First-principles data

With PBEsol ΔSCF on r2SCAN+rVV10 geometries, we obtain for a surface Zr atom (bonded to 6 O, and to Cl of the adsorbate; 1.2 Å below the adsorbate-free surface's top heavy atom) beside intact adsorbed TaCl5 on hydroxylated monoclinic ZrO2(-111), with 4.5 bridging OH per nm² (coverage 0.75 per nm²) (remark: its lab check passed, but had no case like this; its calibration, in a metal, may not carry over; a bond of the surface opens; less sure for a transition metal in a compound) an EB(Zr 3d5/2) (adsorbate-free surface E_vac = 0, calibrated to one experimental line) of 186.22 eV.